DFT results

We ran r2SCAN-D4//ωB97X-D3(BJ) on the gas-phase dissociation WOF4(AsH3) → WOF4 + AsH3 (remark: not checked against measurements) and found that its bond dissociation energy D_0 is 0.33 eV.
We ran B2GP-PLYP-D3(BJ)//ωB97X-D3(BJ) on cleavage of the ZrOCl–Cl bond in gas-phase ZrOCl$_2$ (remark: not checked against measurements) and found that its bond dissociation energy D_0 is 5.06 eV.